Calculated properties

A neutral As-on-In antisite (next to 3 As and 1 P) in In3P2As [P63mc] (36-atom cell, from the pure elements) was studied in PET-OMat-S (machine-learned potential), where its formation energy equals 1.4 eV.
Within DFT-PBEsol, the BaCu2P4(010) surface [Fddd] (7.5 Å thin film) is found to have an ionization potential (IP) of 3.3 eV.
A phosphorus substitutional on nitrogen (site 2 of 5) in ordered Zr0.375Ti0.625N [F222] (site fraction 1/16) was studied in DFT-HSE06, where its substitutional energy equals 3.6 eV.
A vanadium substitutional on titanium (site 1 of 3) in Ti5Sn2 [C2/m] (site fraction 1/20) was studied in DFT-HSE06, where its near-Fermi-level density of states (DOS, window half-width ≈ 0.4 eV) equals 0.454 states/eV per atom, its M_tot per cell equals 0.001 Bohr magnetons and its highest spin magnetic moment among all atomic sites equals 2.571 Bohr magnetons.